Calculated properties

r²SCAN gives orthorhombic SrCuScTe3 (space group Cmcm, #63) a r2SCAN electron-phonon coupling constant λ at a doping of 0.1 holes per atom of 0.22, an ω_log (r2SCAN, 0.1 holes/atom) of 9.0 meV, an anisotropic T_c at a doping of 0.1 holes per atom (r2SCAN) of 0.0 K and a r2SCAN-calculated critical temperature for superconductivity at a hole doping level of 0.1 per atom of 0.0 K.